First-principles data

[DFT (r2SCAN)] Sc4Cu3Zn in #47 (remark: metallic, and in good metals electrons carry most of the heat): bulk over shear modulus = 2.00, longitudinal sound speed = 5.42 km/s, transverse sound speed = 2.97 km/s, mean sound speed = 3.31 km/s, Debye temperature = 381 K, minimum lattice thermal conductivity = 0.94 W/(m K)
[DFT (r2SCAN)] NaZn2GaO4 in #121: energy of formation = -1.81 eV/atom
[hybrid DFT (HSE06)] C14H11CsO4 in #15: calculated least direct gap = 4.77 eV, calculated band gap with spin-orbit coupling = 4.77 eV
[DFT (r2SCAN)] La4CuAu3 in #25: resistivity times mean free path along worst axis = 22.2 ×10⁻¹⁶ Ω m²
[DFT (r2SCAN)] Pt5Zn2Ge in #55: mean Bader charge (Pt) = -0.46 e, mean Bader charge (Zn) = 0.76 e, mean Bader charge (Ge) = 0.77 e
[r²SCAN+rVV10] Tl2CdBr2F2 in #139: volume = 23.8 Å³/atom
[DFT (r2SCAN)] MnCu2Zn in #225: absorption of a small sphere in water (400 to 700 nm) = 31 μm²/μm³, absorption of a small sphere in water (700 to 1350 nm) = 2.4 μm²/μm³
[r²SCAN+U] Ge2VO6 in #15: calculated least direct gap = 1.19 eV
[DFT (r2SCAN)] Sc2AuAl3 in #25: absorption of a small sphere in water (400 to 700 nm) = 17 μm²/μm³, absorption of a small sphere in water (700 to 1350 nm) = 5.5 μm²/μm³
[r²SCAN+rVV10] C24H23NO5S in #1: mean electron mass = 6.60 m_e
[DFT (r2SCAN)] Pd3PtAg in C2/m: resistivity times mean free path along worst axis = 17.3 ×10⁻¹⁶ Ω m², spin polarisation of current = 28 %
[r²SCAN+rVV10] KNaAs3 in #69: calculated band gap = 0.14 eV